First-principles data

Task: estimate the rVV10 result for Ga<sub>6</sub>Se<sub>5</sub>S in Cm, no. 8 (remark: doubtful: it relaxed to a cell whose proportions differ from the given one's by over 8%).
Answer: harmonic mean of the directional hole effective masses 0.125 m0, Hill shear modulus 17.30 GPa, VRH Young's modulus 43.90 GPa, maximum phonon frequency at Γ (simulation cell) 298.7 cm^-1, enthalpy of mixing ΔH<sub>mix</sub> from the R-3m end members GaS and GaSe 2.569 meV atom⁻¹ and Poisson's ratio from the Hill-averaged bulk and shear moduli 0.269